{"formula": "IrP3O9", "sg": "P-1", "xc": "r2SCAN meta-GGA", "E_form [eV atom⁻¹]": -1.94}